r2SCAN+rVV10 gives Pm-3m FeNi3(110) on Pm-3m RbMnF3(110) a shortest interfacial contact distance of 1.92 Å and an interface dipole of -0.871 eV.